1. beta-Si3N4, tantalum at an interstitial site, spin-3/2 center with charge +2 and roughly S6 symmetry: DD-PBE0 on HSE06 geometries total spin population on the N atoms 0.52 electrons, total spin population on the Si atoms 0.24 electrons, total spin population on the Ta atoms 2.24 electrons